- SnGeSSe (space group Pm, monoclinic), neutral S vacancy (V_S) (site 4 of 4), 32-atom cell, from the pure elements: DFT-LDA (remark: doubtful) formation energy 1.94 eV
- VWS2Se2 (space group P3m1, trigonal), neutral S vacancy (Vac_S) (site 3 of 4), 36-atom cell, from the pure elements: rVV10 formation energy 1.72 eV
- AlNiFeTi (space group F-43m, cubic), neutral antisite Fe on the Ti sublattice (Fe_Ti), 32-atom cell, from the pure elements: MS-PBEl (remark: doubtful: it includes the strain energy of another functional's geometry) formation energy 1.06 eV
- CdAl2SnO6 (space group R3), neutral Cd vacancy, 40-atom cell, from the pure elements: HSE06 hybrid DFT (remark: doubtful: it includes the strain energy of another functional's geometry) formation energy 6.35 eV